First-principles data

With r2SCAN ΔSCF on r2SCAN+rVV10 geometries, we obtain for a surface Ir atom (bonded to O and 9 Ir, and to N of the adsorbate; 1.0 Å below the adsorbate-free surface's top heavy atom) beside intact adsorbed NH2 on (2×2)-O_fcc/Ir(111) at θ_O = 0.25 (adsorption density 0.98 nm⁻²) a binding energy of the Ir 4f7/2 photoemission line (zero at the Fermi level, calibrated using one measured line) of 60.96 eV, an iridium 4f7/2 core-electron binding energy shift (ΔCEBE) from the same level in the substrate of 0.15 eV, an initial-state contribution to the Ir 4f7/2 core-level shift relative to the substrate peak of 0.07 eV and an Ir 4f7/2 core-level shift from the substrate line (final-state part only) of 0.08 eV.